{"compound": "ordered W0.5Mo0.5Rh", "space_group": "Pmm2, no. 25", "system": "V_Rh^× defect (site 2 of 2), 32-atom simulation cell, with respect to the elemental phases", "method": "AM05", "remark": "doubtful: it includes the strain energy of another functional's geometry", "formation energy [eV]": 3.89}
{"compound": "Ti-V-Sn compound TiV5Sn2", "space_group": "P-4m2, no. 115", "system": "v_V^× defect (next to 2 Ti), 32-atom simulation cell, with respect to the elemental phases", "method": "GGA-PBEsol", "formation energy [eV]": 1.22}
{"compound": "yttrium gallium aluminum nitride YGa2AlN4", "space_group": "Pmm2, no. 25", "system": "V_Ga^× defect, 32-atom simulation cell, with respect to the elemental phases", "method": "r2SCAN+D3(BJ)-ATM", "formation energy [eV]": 6.62}
{"compound": "HfTaNb", "space_group": "P3m1", "system": "neutral Nb vacancy, 27-atom cell, from the pure elements", "method": "GGA-PBEsol", "formation energy [eV]": 2.23}
{"compound": "Li4NaNBr2", "space_group": "R-3m, no. 166", "system": "V_Li^× defect (6-fold site), 32-atom simulation cell, with respect to the elemental phases", "method": "HSE06", "remark": "doubtful: it includes the strain energy of another functional's geometry", "formation energy [eV]": 1.70}
{"compound": "Mg-Zr-Pd-Zn compound MgZrPdZn", "space_group": "F-43m, no. 216", "system": "Zr_Mg^× defect, 32-atom simulation cell, with respect to the elemental phases", "method": "vdW-DF", "remark": "doubtful: it includes the strain energy of another functional's geometry", "formation energy [eV]": 1.06}
{"compound": "Pt6Ba2BSb", "space_group": "R-3m, no. 166", "system": "V_Pt^× defect, 30-atom simulation cell, with respect to the elemental phases", "method": "HSE06", "remark": "doubtful: it includes the strain energy of another functional's geometry", "formation energy [eV]": 0.87}
{"compound": "ordered CdS0.25Se0.75", "space_group": "Pm, no. 6", "system": "S_i^× defect, 32-atom simulation cell, with respect to the elemental phases", "method": "r2SCAN+D3(BJ)", "formation energy [eV]": 1.31}
{"compound": "ordered Ga0.25Al0.75P0.25As0.75", "space_group": "P3m1, no. 156", "system": "As_Ga^× defect, 32-atom simulation cell, with respect to the elemental phases", "method": "MS2", "remark": "doubtful: it includes the strain energy of another functional's geometry", "formation energy [eV]": 2.12}
{"compound": "palladium copper antimonide Pd5Cu2Sb", "space_group": "C2/m, no. 12", "system": "V_Pd^× defect (next to 8 Pd and 4 Sb), 32-atom simulation cell, with respect to the elemental phases", "method": "HSE06", "remark": "doubtful: it includes the strain energy of another functional's geometry", "formation energy [eV]": 0.73}
{"compound": "HfZr2N", "space_group": "Immm", "system": "neutral Hf vacancy, 36-atom cell, from the pure elements", "method": "HSE06", "remark": "doubtful: it includes the strain energy of another functional's geometry", "formation energy [eV]": 4.14}
{"compound": "Ag-Cu-Al compound Ag2CuAl2", "space_group": "Imm2, no. 44", "system": "Al_Cu^× defect, 35-atom simulation cell, with respect to the elemental phases", "method": "PET-OMAD-S (machine-learned potential)", "formation energy [eV]": -0.03}
{"compound": "scandium bismuth arsenide Sc4BiAs2", "space_group": "P21/m, no. 11", "system": "V_Sc^× defect (3-fold site), 28-atom simulation cell, with respect to the elemental phases", "method": "HSE06", "remark": "doubtful: it includes the strain energy of another functional's geometry", "formation energy [eV]": 2.33}
{"compound": "Ca2ZnGa3Al4", "space_group": "P-4m2", "system": "neutral Ga vacancy (4-fold site), 30-atom cell, from the pure elements", "method": "r2SCAN+D4", "formation energy [eV]": 1.14}
{"compound": "niobium molybdenum rhenium sulfide NbMo2ReS8", "space_group": "Imm2, no. 44", "system": "V_S^× defect (site 4 of 4), 24-atom simulation cell, with respect to the elemental phases", "method": "SevenNet-l3i5+D3(BJ) (machine-learned potential)", "formation energy [eV]": 1.88}
{"compound": "ScHfPtPd", "space_group": "F-43m", "system": "neutral Pt-on-Hf antisite, 32-atom cell, from the pure elements", "method": "r2SCAN+SOC", "remark": "doubtful: it includes the strain energy of another functional's geometry", "formation energy [eV]": -0.97}
{"compound": "Hf-Pt-Bi compound Hf2Pt9Bi", "space_group": "P4/mmm, no. 123", "system": "Hf_Pt^× defect (site 3 of 4), 24-atom simulation cell, with respect to the elemental phases", "method": "MACE-MPA-0 (machine-learned potential)", "formation energy [eV]": 0.69}
{"compound": "Pd-Ag-Cu compound Pd3AgCu2", "space_group": "P-3m1, no. 164", "system": "Pd_Ag^× defect, 54-atom simulation cell, with respect to the elemental phases", "method": "GGA-PBEsol", "formation energy [eV]": -0.06}
{"compound": "MgCd5S2Te4", "space_group": "Cm", "system": "neutral Te vacancy (site 3 of 4), 24-atom cell, from the pure elements", "method": "rev-vdW-DF2", "remark": "doubtful: it includes the strain energy of another functional's geometry", "formation energy [eV]": 2.10}
{"compound": "ordered PdGa0.25Al0.75", "space_group": "R3, no. 146", "system": "Pd_Ga^× defect, 32-atom simulation cell, with respect to the elemental phases", "method": "GGA-PBEsol", "formation energy [eV]": 1.32}
{"compound": "cadmium tin telluride Cd3SnTe4", "space_group": "I-42m, no. 121", "system": "Cd_Sn^× defect, 32-atom simulation cell, with respect to the elemental phases", "method": "MACE-MPA-0 (machine-learned potential)", "formation energy [eV]": -0.88}
{"compound": "ordered Mg0.125Zn0.875S0.5Se0.5", "space_group": "P1, no. 1", "system": "V_Zn^× defect (site 4 of 7), 32-atom simulation cell, with respect to the elemental phases", "method": "SevenNet-l3i5+D3(BJ) (machine-learned potential)", "formation energy [eV]": 3.15}
{"compound": "MoNa3O3F3", "space_group": "R3, no. 146", "system": "V_F^× defect, 30-atom simulation cell, with respect to the elemental phases", "method": "GGA-PBEsol", "formation energy [eV]": 5.27}
{"compound": "titanium molybdenum nitride Ti5Mo3N4", "space_group": "Pmm2, no. 25", "system": "V_Ti^× defect (site 2 of 5), 24-atom simulation cell, with respect to the elemental phases", "method": "MACE-MPA-0 (machine-learned potential)", "formation energy [eV]": 3.53}
{"compound": "Zr3NbS8", "space_group": "R-3m", "system": "neutral S interstitial, 24-atom cell, from the pure elements", "method": "LDA", "remark": "doubtful: it includes the strain energy of another functional's geometry", "formation energy [eV]": 0.14}
{"compound": "Nb-Ru-Ni-Al compound NbRu3Ni2Al4", "space_group": "Amm2, no. 38", "system": "V_Nb^× defect, 40-atom simulation cell, with respect to the elemental phases", "method": "OFR2", "remark": "doubtful: it includes the strain energy of another functional's geometry", "formation energy [eV]": 1.70}
{"compound": "Al3NP2", "space_group": "P3m1, no. 156", "system": "V_P^× defect (site 1 of 4), 48-atom simulation cell, with respect to the elemental phases", "method": "HSE06", "remark": "doubtful: it includes the strain energy of another functional's geometry", "formation energy [eV]": 3.16}
{"compound": "Pb3Cd3S5Se", "space_group": "P1", "system": "neutral S vacancy (site 1 of 5), 24-atom cell, from the pure elements", "method": "HSE06", "formation energy [eV]": 2.44}
{"compound": "silver chromium gallium fluoride Ag2CrGaF8", "space_group": "Cmmm, no. 65", "system": "V_F^× defect (next to 1 Ga), 24-atom simulation cell, with respect to the elemental phases", "method": "GGA-PBEsol", "formation energy [eV]": 4.45}
{"compound": "barium magnesium germanide Ba2Mg6Ge3", "space_group": "P31m, no. 157", "system": "N_i^× defect, 33-atom simulation cell, with respect to the elemental phases", "method": "optB86b-vdW", "remark": "doubtful: it includes the strain energy of another functional's geometry", "formation energy [eV]": -1.41}
{"compound": "iridium germanide IrGe2", "space_group": "C2/m, no. 12", "system": "V_Ir^× defect, supercell of 36 atoms, under germanium-rich conditions", "method": "r²SCAN", "formation energy [eV]": 1.24}
{"compound": "Ba2Sn3S8", "space_group": "C2/m", "system": "neutral Sn vacancy (site 2 of 2), 26-atom cell, from the pure elements", "method": "rev-vdW-DF2", "remark": "doubtful: it includes the strain energy of another functional's geometry", "formation energy [eV]": 1.87}